First-principles data

r²SCAN predicts that rhombohedral Ni3In2Se2 (#166) (under 16 GPa) has a lowest q = 0 optical phonon frequency ν_opt (minus sign if imaginary) of 98.49 cm-1.